Calculated properties

crystal & space group & case & theory & slip vector length [Å] \\
\hline
Os (osmium) & P6$_{3}$/mmc & γ-line for a rigid shift of 1/3[1$\bar{1}$00] on the (0001) plane, ε$_{∥}$ = +2% (biaxial, in-plane, tension positive) & r2SCAN & 1.612 \\